At the r²SCAN level, Y6PdSe2S3 (space group C2/m) shows an occupied S 3p band centre relative to E<sub>F</sub> of -5.43 eV.
At the r²SCAN level, tetragonal EuFe<sub>2</sub>As<sub>2</sub> (space group I4/mmm) shows an occupied As 4s band centre relative to E<sub>F</sub> of -11.70 eV, an As 4p orbital occupancy per atom of 3.9 and an occupied As 4p band centre relative to E<sub>F</sub> of -3.70 eV.